Simulation summary

According to DFT-LDA, Nb6CN2 (P-31m) has a density of states within about 0.2 eV of the Fermi level of 0.365 states/eV per atom.